LiNbO3-type zinc metatitanate (space group R3c), point defect Al_Zn, x_Al = 25% / mBJ / net spin moment of the cell 1 μB / largest spin moment on one atom 0.419 μB
monoclinic ordered Ga1.5Al0.5O3 (space group Cm), point defect N_O (site 2 of 6), 1-in-18 replacement / r2SCAN meta-GGA / net spin moment of the cell 1 μB / largest spin moment on one atom 0.610 μB
rhombohedral Hf3Si3N8 (space group R3), neutral point defect V_N (next to 3 Si), supercell of 28 atoms / DFT (PBEsol) / net spin moment of the cell 0.947 μB / largest spin moment on one atom 0.162 μB
CaF2 (space group Fm-3m), neutral Ca vacancy, 48-atom cell / DFT (PBE) / net spin moment of the cell 1.994 μB / largest spin moment on one atom 0.160 μB
zinc-blende GaSb (space group F-43m), Cd substituting for Ga, 25% Cd / HSE06 hybrid DFT (remark: doubtful) / net spin moment of the cell 0.250 μB / largest spin moment on one atom 0.030 μB
trigonal MnSe (manganese selenide) (space group P-3m1), neutral point defect V_Se, supercell of 36 atoms / DFT-LDA / net spin moment of the cell 0.000 μB / largest spin moment on one atom 4.424 μB
rhombohedral InGaO3 (space group R32), point defect N_O (next to 2 Ga), 1-in-24 replacement / DFT (PBEsol) / net spin moment of the cell 1 μB / largest spin moment on one atom 0.559 μB
cubic WO3 (tungsten trioxide) (space group Pm-3m), neutral point defect V_O, supercell of 32 atoms / revPBE (remark: doubtful: the moment doesn't fit the electron count, so bands are partly filled on this k-mesh) / net spin moment of the cell 0.667 μB / largest spin moment on one atom 0.125 μB
rhombohedral Cd2HgZn2S5 (space group R3m), neutral point defect V_Cd (site 2 of 2), supercell of 30 atoms / r2SCAN+rVV10 (remark: doubtful: the moment doesn't fit the electron count, so bands are partly filled on this k-mesh) / net spin moment of the cell 1 μB / largest spin moment on one atom 0.200 μB
trigonal PbSiC2 (space group P3m1), point defect N_C (next to 1 Si), x_N = 25% / DFT (PBE) (remark: doubtful) / net spin moment of the cell 0.180 μB / largest spin moment on one atom 0.041 μB
tetragonal NbCoSn (space group I-4m2), point defect Fe_Co, (001)-oriented, in-plane biaxial strain of -1.5%, 1 of 8 sites doped / DFT (PBEsol) (remark: doubtful) / net spin moment of the cell 0.957 μB
Li2CoTiO4 (space group C2/m), Ni substituting for Li, 12.5% Ni / DFT (PBE) / net spin moment of the cell 13 μB / largest spin moment on one atom 2.383 μB
In5PAs4 (space group R3m), Ge substituting for As (site 1 of 4), 6.25% Ge / DFT (PBEsol) (remark: doubtful: the moment doesn't fit the electron count, so bands are partly filled on this k-mesh) / net spin moment of the cell 0.554 μB / largest spin moment on one atom 0.080 μB
orthorhombic ordered Hf0.25Zr0.75O2 (space group Pmm2), point defect Y_Zr (site 2 of 2), 1-in-6 replacement / RPBE (remark: doubtful: the moment doesn't fit the electron count, so bands are partly filled on this k-mesh) / net spin moment of the cell 0.793 μB / largest spin moment on one atom 0.121 μB
hexagonal RuCoSi (space group P-62m), point defect Ni_Ru, x_Ni = 16.7% / DFT (PBEsol) (remark: doubtful) / net spin moment of the cell 6.441 μB
NaO (space group P-62m), neutral Na vacancy (site 2 of 2), 36-atom cell / RPBE / net spin moment of the cell 0.984 μB / largest spin moment on one atom 0.130 μB
rhombohedral GeSb2Se4 (space group R3m), point defect Ti_Sb (site 1 of 2), x_Ti = 12.5% / rev-vdW-DF2 (remark: doubtful: the moment doesn't fit the electron count, so bands are partly filled on this k-mesh) / net spin moment of the cell 0.641 μB / largest spin moment on one atom 0.400 μB
hexagonal ordered Ge1.5Si1.5N4 (space group P-6), point defect C_N (next to 3 Ge), 1-in-16 replacement / DFT (PBEsol) / net spin moment of the cell 1 μB / largest spin moment on one atom 0.237 μB
CsHgSb (space group P63/mmc), Ge substituting for Sb, 1 in 8 / DFT (PBEsol) (remark: doubtful: the moment doesn't fit the electron count, so bands are partly filled on this k-mesh) / net spin moment of the cell 0.556 μB / largest spin moment on one atom 0.118 μB
trigonal ZrSn2SSe5 (space group P3m1), point defect Al_Sn (site 2 of 2), 1-in-8 replacement / DFT-LDA (remark: doubtful) / net spin moment of the cell 0.000 μB / largest spin moment on one atom 0.000 μB
beta-silicon nitride, neutral point defect N_i, supercell of 28 atoms / DFT (PBE) / net spin moment of the cell 1 μB / largest spin moment on one atom 0.486 μB
monoclinic ordered Ge0.75Si0.25O2 (space group C2/m), neutral point defect V_Ge (site 1 of 2), supercell of 48 atoms / r2SCAN meta-GGA / net spin moment of the cell 4 μB / largest spin moment on one atom 0.624 μB
trigonal ZrPCl (space group P3m1), neutral point defect V_Cl, +0.8% biaxial strain in the (0001) plane, 27-atom supercell / PBE+D3(BJ) (remark: doubtful) / net spin moment of the cell 0.923 μB
orthorhombic HfSnO4 (space group Cmmm), point defect N_O (next to 1 Hf and 2 Sn), 1-in-16 replacement / DFT (PBE) / net spin moment of the cell 1 μB / largest spin moment on one atom 0.967 μB